formula  space group  system  theory  result
InAl5Sb6  P3m1, no. 156  -  PET-OMAD-S (machine-learned potential)  formation enthalpy -0.1 eV atom⁻¹
C3BrN  P21/m  at 1 GPa  PBEsol+D3  minimum optical phonon frequency ω_min at the Γ point (imaginary modes negative) 51.76 cm^-1